Calculated properties

rVV10 predicts that BaSrTl4S4 (space group P2/m) has a hole mass (harmonic mean over directions) of 0.373 m_e, a shear modulus (Hill average) of 16.22 GPa, a Young's modulus (Hill average) of 41.21 GPa, a highest zone-centre vibration of the computed cell of 230.9 cm⁻¹, an energy of mixing from BaTl2S2 and SrTl2S2 in the R-3m structure of 3.975 meV/atom and a Poisson's ratio (Hill average) of 0.270.
WC predicts that the Ba2Si(010) surface (space group Pnma) (5.3 Å thick) has an ionization potential of 0.24 eV.
DFT (LDA) gives Ga substituting for Au in purple plague (AuAl2) (space group Fm-3m) (12.5% Ga) a density of states within about 0.4 eV of the Fermi level of 0.257 states/eV per atom.
hybrid DFT (HSE06) predicts that a neutral Ge vacancy (site 1 of 2) in GeSiC3 (space group Cm) (50-atom cell, from the pure elements) (remark: doubtful: it includes the strain energy of another functional's geometry) has a formation energy of -0.85 eV.
hybrid DFT (HSE06) predicts that the FeIrB(010) surface (space group Fdd2) (9.7 Å thick) has a density of states within about 0.2 eV of the Fermi level of 0.231 states/eV per atom, a spin polarisation near the Fermi level of -24.88 % and a largest spin moment on one atom of 3.313 μB.
SOGGA predicts that the LaAgPb(11-20) surface (space group P63mc) (4.9 Å thick) has an electron affinity of 3.72 eV.
DFT-PBEsol predicts that the BaZn(110) surface (space group Pm-3m) (11.3 Å thick) has a density of states within about 0.2 eV of the Fermi level of 0.852 states/eV per atom.
DFT-PBEsol predicts that a Cd_{Sc} center (site 2 of 3) in monoclinic Sc2O3 (substitution level 1/18) has a substitution energy of 8.18 eV.
r2SCAN+D3(BJ) predicts that a neutral S_{N} center (site 2 of 3) in VS2N3Br2 (space group P-1) (32-atom simulation cell) has a net spin moment of the cell of 1 μB.
GAM predicts that the CeCoSb2(101) surface (space group P4/nmm) (11.8 Å thick) (remark: doubtful: it includes the strain energy of another functional's geometry) has a surface energy of 0.67 J/m².
DFT-PBEsol predicts that a neutral V_{F} center in Rb2NaRuF6 (space group Fm-3m) (30-atom simulation cell) has a mean outward shift of the defect site's first shell of neighbours of -0.015 Å and a largest shift of a host atom of 0.125 Å.
DFT (r2SCAN) gives a P_{Bi} center in Y4GeBiSe2 (space group P2/m) (substitution level 1/4) a density of states within about 0.4 eV of the Fermi level of 0.256 states/eV per atom.
DFT (r2SCAN) gives the BaY2Ag3(110) surface (space group P4/mmm) (7.9 Å thick) a density of states within about 0.2 eV of the Fermi level of 1.018 states/eV per atom.
DFT (r2SCAN) gives SrLaCuSe3 (space group P-1) a calculated widest gap near the Fermi level of 0.892 eV and a calculated gap between filled and empty levels of 0.892 eV.
MS1 predicts that the Ta4CS5(100) surface (space group C2/m) (14.6 Å thick) has a density of states within about 0.2 eV of the Fermi level of 0.239 states/eV per atom.
MS-PBEl gives a neutral V_{Pt} center in Rh2PtSn (space group P4/mmm) (32-atom simulation cell) a density of states within about 0.4 eV of the Fermi level of 0.775 states/eV per atom.
PET-MAD-S 1.6 (machine-learned potential) predicts that a neutral S_{Se} center (site 1 of 2) in ordered MoS1.5Se0.5 (space group R3m) (supercell size: 36 atoms, reference: pure elements) (remark: doubtful: it includes the strain energy of another functional's geometry) has a formation energy of -0.51 eV.
r2SCAN+rVV10 predicts that a P_{O} center in spinel Ni2GeO4 (substitution level 1/32) has a substitution energy of 5.47 eV.
vdW-DF-cx predicts that the ordered CdS0.5Se0.5(110) surface (space group I-42d) (6.3 Å thick) has an electron affinity of 4.02 eV.
hybrid DFT (HSE06) gives the Ti2WRh(110) surface (space group P4/mmm) (6.6 Å thick) a density of states within about 0.2 eV of the Fermi level of 0.929 states/eV per atom.
vdW-DF gives Zr substituting for W in Nb5WC3 (space group P3m1) (1 in 4) (remark: doubtful: it includes the strain energy of another functional's geometry) a substitution energy of -0.86 eV.
DFT-PBEsol predicts that In4AlAs3Sb2 (space group Cm) has an elastic Debye temperature of 233.7 K.
r2SCAN+D3(BJ)-ATM predicts that a neutral Vac_{O} center (site 3 of 5) in MgV4O10 (space group P-1) (30-atom simulation cell) (remark: doubtful) has a calculated widest gap near the Fermi level of 1.437 eV.
TPSS predicts that an ultrathin sheet of TeSe2 (space group R-3m) (number of layers: 5) has an ionization potential of 5.48 eV.
DFT (r2SCAN) gives the (110) surface of Fe3PtPd2 (space group Pmmm) (8.7 Å film) a density of states within about 0.2 eV of the Fermi level of 0.691 states/eV per atom, a spin polarisation near the Fermi level of -58.16 % and a largest spin moment on one atom of 3.313 μB.
DFT (r2SCAN) predicts that Cd2Zn3S2Se3 (space group Imm2) has a lattice constant a of 4.030 Å, a lattice constant b of 4.049 Å and a lattice constant c of 28.99 Å.
DFT (r2SCAN) predicts that a Se_{Cl} center (4-fold site) in MgH2OCl2 (space group Pnma) (doped with 12.5% selenium) (remark: doubtful: the moment doesn't fit the electron count, so bands are partly filled on this k-mesh) has a calculated widest gap near the Fermi level of 3.070 eV and a calculated gap between filled and empty levels of 0.000 eV.
hybrid DFT (HSE06) gives a Se_{S} center in a sheet of CoTeS (substitution level 1/12) a calculated gap between filled and empty levels of 0.000 eV.
hybrid DFT (HSE06) predicts that a Zn_{Ni} center (next to 9 Ni and 3 Sn) in Ni5Sn (space group R32) (substitution level 1/20) (remark: doubtful: the cells may be in different spin or electronic states, so their differences needn't come from the stated change) has a density of states within about 0.4 eV of the Fermi level of 0.292 states/eV per atom, a spin polarisation near the Fermi level of -26.42 %, a net spin moment of the cell of 11.61 μB and a largest spin moment on one atom of 0.795 μB.
DFT (r2SCAN) predicts that a neutral V_{O} center in CaTiO3 (space group R-3) (supercell size: 40 atoms, reference: pure elements) has a formation energy of 6.19 eV.
r2SCAN+SOC gives Ca2Rh4NiB4 (space group Fmmm) a density of states within about 0.4 eV of the Fermi level of 0.171 states/eV per atom.
DFT (r2SCAN) gives a Re_{Sc} center in wolframite-type ScTaO4 (substitution level 1/4) a net spin moment of the cell of 2 μB.